DFT results

We ran r2SCAN+rVV10 on monoclinic La₆PtS₅ (C2/m, #12) and found that its electron occupation of the 5d subshell per lanthanum atom is 2.1, its electron occupation of the 4f subshell per lanthanum atom is 0.2, its occupied La 4f band center relative to the Fermi level is -2.84 eV, its electron occupation of the 5d subshell per platinum atom is 8.9, its occupied Pt 5d band center relative to the Fermi level is -3.60 eV and its electron occupation of the 3p subshell per sulfur atom is 4.5.